Task: estimate the r2SCAN result for LiCaMgSiN3 (space group C2/m).
Answer: atomic volume 12 Å^3/atom

Task: estimate the r2SCAN result for LaGe2O5F (space group Cm).
Answer: atomic volume 13 Å^3/atom

Task: estimate the HSE06 result for Lu2O2S (lutetium oxysulphide) (space group P-3m1).
Answer: atomic volume 15 Å^3/atom

Q: What does rVV10 give for Ga2ZrCl6 (space group R-3)?
A: The atomic volume is 27 Å^3/atom.